Simulation summary

At the DFT (PBEsol) level, a neutral Ir-on-U antisite in U2IrC2 (I4/mmm) (25-atom cell, from the pure elements) shows a formation energy of 2.28 eV.

According to HISS, I6InY (No. 5) has a computed smallest direct gap of 3.004 eV.

According to hybrid DFT (HSE06), a neutral nickel vacancy in Co5Cu2Ni (No. 25) (32-site supercell) (remark: doubtful: the cells may be in different spin or electronic states, so their differences needn't come from the stated change) has a density of states within about 0.4 eV of the Fermi level of 0.272 states/eV per atom, a spin polarisation near the Fermi level of -18.43 %, a net spin moment of the cell of 41.16 μB and a largest spin moment on one atom of 2.096 μB.

At the hybrid DFT (HSE06) level, an arsenic substitutional on sulfur (site 3 of 4) in Al4BaS7 (No. 31) (1 out of 14) shows a computed widest gap near the Fermi level of 1.620 eV, a computed gap between filled and empty levels of 1.620 eV, a net spin moment of the cell of 1 μB and a largest spin moment on one atom of 0.394 μB.

At the AM05 level, CdO (Fm-3m) shows a density of states within about 0.4 eV of the Fermi level of 0.279 states/eV per atom.

At the r²SCAN+D3(BJ) level, an atomically thin sheet of AsSe3Sn (No. 160) (1-layer slab) shows a formation energy of -0.17 eV/atom.

According to hybrid DFT (HSE06), a neutral phosphorus vacancy (site 3 of 3) in In4NP3 (No. 156) (32-site supercell, all Δμ = 0 relative to the elemental phases) (remark: doubtful: it includes the strain energy of another functional's geometry) has a formation energy of 2.10 eV.

At the DFT-LDA level, GaMgPd2Sr(100) surface (No. 119) (8.4 Å thick film) shows a computed band gap of 0.00 eV.